{"compound": "ordered Hf0.5Zr0.5O2", "space_group": "Pc", "system": "substitutional Sr impurity at the Hf site complexed with a substitutional La impurity at the Zr site, polar orthorhombic phase, Hf and Zr in alternate (001) planes, charge 0, spin 1/2, about C1 symmetry, nucleus: Zr with 8 O at 2.03 to 2.59 Å, 2.2 Å from the atom with the most spin", "method": "PBEsol on HSE06 geometries", "remark": "the defect's images may have set the spin's place", "quadrupole coupling eQVzz/h of ⁹¹Zr [MHz]": 40.9, "net spin on the atom (in its Voronoi cell) [electrons]": -0.012}
{"compound": "baddeleyite (O2Zr)", "system": "O vacancy complexed with a substitutional Ga impurity at the Zr site, charge 0, spin 1/2, on the O site with 3 Zr at a mean 2.09 Å, about C1 symmetry, nucleus: Zr with 6 O at 2.04 to 2.28 Å, 3.48 Å from the atom with the most spin", "method": "DD-PBE0 on HSE06 geometries", "remark": "not checked against measurements; this charge is never the stable one", "quadrupole coupling eQVzz/h of ⁹¹Zr [MHz]": -52.2}
{"compound": "o-HfO2", "space_group": "Pca21", "system": "substitutional Zr impurity at the Hf site complexed with a substitutional Zr impurity at the Hf site, charge -1, spin 1/2, about C1 symmetry, nucleus: Zr with 7 O at 2.08 to 2.27 Å, part of the defect and with the most spin", "method": "DD-PBE0 on HSE06 geometries", "remark": "not checked against measurements; the electron may be partly the host's own", "quadrupole coupling eQVzz/h of ⁹¹Zr [MHz]": 26.6}
{"compound": "ZrSiO4", "space_group": "I41/amd", "system": "F on O's site next to a vacancy of O, charge 0, spin 1/2, about Cs symmetry, nucleus: Zr with 6 O at 2.11 to 2.27 Å and 1 F at 2.28 Å, 3.07 Å from the atom with the most spin", "method": "PBEsol on HSE06 geometries", "remark": "not checked against measurements; this charge is never the stable one", "quadrupole coupling eQVzz/h of ⁹¹Zr [MHz]": -31.3}